thermal ALD of TiSi2 on Si-terminated C49-TiSi2(021) (axes a < c < b) from Ti(N(CH3)2)3Cp, then SiHCl3, then H2, doses: 10 Pa for 2 s then 100 Pa for 10 s then 100 Pa for 10 s, with 5 s purges by a mean-field microkinetic model on rev-vdW-DF2 (worse than guessing on published processes) (remark: this model missed its lab check; the model has no sink for the precursor's carbon, so any that stays limits growth; some by-products' volatility is assumed; no growth of TiSi2, with solid Si3N4 favoured; that may be false, as this functional puts deposition too far uphill) => net areal density of Si atoms added per cycle at 100 °C 0.00 atoms/nm², net areal density of Ti atoms added per cycle at 100 °C 0.00 atoms/nm²
thermal ALD of ZrSi2 on Si-terminated ZrSi2(021) (axes c < a < b) from ZrCpCl3, then SiH3CH3, doses: 10 Pa for 2 s then 100 Pa for 10 s, with 5 s purges by a mean-field microkinetic model on optB88-vdW//rev-vdW-DF2 (worse than guessing on published processes) (remark: this model missed its lab check; the model has no sink for the precursor's carbon, so any that stays limits growth; no growth of ZrSi2, with solid C favoured; that may be false, as this functional puts deposition too far uphill) => net areal density of Si atoms added per cycle at 400 °C 0.0060 atoms/nm², net areal density of Zr atoms added per cycle at 400 °C 0.00 atoms/nm²